Calculated properties

Compound	System	Method	Remark	Total electron-impact ionization cross section Q_ion(200 eV) [Å²]	Total electron-impact ionization cross section Q_ion(500 eV) [Å²]	Total electron-impact ionization cross section Q_ion(1000 eV) [Å²]
gaseous BOCl2	name: dichlorooxoboron	binary-encounter-Bethe (BEB) theory on G0W0 levels//ωB97X-D3(BJ)	not checked against measurements	7.25	4.28	2.60
gaseous n-C3F7OCH3	name: heptafluoropropyl methyl ether	binary-encounter-Bethe (BEB) theory on G0W0 levels//ωB97X-D3(BJ)	not checked against measurements	15.1	9.98	6.35